DFT results

Bi3CoMnSb (No. 6) by GGA-PBE (remark: doubtful: the cell and its end members may not have kept one structure) => energy of mixing from MnCoSb4 and MnCoBi4 in the P2/m structure 9.402 meV/atom